First-principles data

compound, system, method, remark, energy barrier relative to the adsorbed reactants [eV], ΔETS (vs. separated reactants) [eV], "activation barrier for the reverse reaction, starting from the adsorbed products [eV]", "overall kinetic barrier (largest E_later − E_earlier over all pairs of states, counting desorption) [eV]"
Si(100)-(2×1) with one Si–OH and one Si–H on every dimer (same-side OH ordering along the row), "reaction O-H* + ZrCl4 → O-ZrCl3* + HCl (first ligand exchange), cell area 1.18 nm²", rev-vdW-DF2//r2SCAN+rVV10, r2SCAN+rVV10 missed its lab check on barriers, 0.61, -0.52, 0.12, 0.65